DFT results

zinc-blende CdSe in F-43m, Mn substituting for Cd, 25% Mn | GGA-PBEsol | calculated gap between filled and empty levels 0.184 eV
ordered CdS0.5Se0.5(11-20) surface in P3m1, 8.4 Å film | GGA-PBEsol | electron affinity 4.3 eV
sodium aluminum silicide NaAlSi in P4/nmm, neutral H_i defect, 24-atom cell | DFT-LDA (remark: doubtful: the average over energy may be far from the value at the Fermi level itself, and can even change the other way) | density of states within about 0.4 eV of the Fermi level 0.172 states/eV per atom
BiSbSe2Te, I_Te defect in a sheet, 1 in 7 | r²SCAN | lattice constant a 4.233 Å | height between the outermost atoms 7.278 Å | mean distance from the doped site to its 6 nearest neighbours 3.396 Å | change in area per atom 2.203 %
η-AuSn4(110) surface in Ccce, 11.6 Å film | GGA-PBE | mean distance to the nearest neighbour 2.847 Å | distance between the film's outermost nuclei 10.58 Å | shortest distance between two atoms 2.791 Å
FeCu4Al5 intermetallic in P4/mmm, (101) slab, 11.5 Å film | GGA-PBEsol (remark: doubtful) | surface energy 1.8 J/m²
HfSiO4 in P2/c | DFT-LDA | calculated band gap 3.8 eV [measured: HfSiO4 (amorphous): band gap 6.0 eV]
ordered Ga0.5Al0.5Sb in P-4m2, Pb_Ga defect, 1 in 8 | GGA-PBE | lattice constant a 4.440 Å | lattice constant c 6.272 Å | mean distance from the doped site to its 4 nearest neighbours 2.967 Å | change in volume per atom 2.598 %
vanadium bismuth antimonide V6Bi3Sb in R3m | PET-MAD-S 1.6 (machine-learned potential) | volume 19 Å³ per atom
SnSi2Ge3(100) surface in I-4m2, 4.1 Å film, hydrogen-capped | DFT-LDA | ionization potential 4.6 eV
zinc sulfide ZnS, film with its surfaces parallel to the (110) planes, about 10 Å thick, with O for the outermost S | DFT-LDA | electron affinity 4.6 eV
Sr2SbCl in P3m1 | HSE | calculated widest gap near the Fermi level 1.891 eV | calculated gap between filled and empty levels 1.891 eV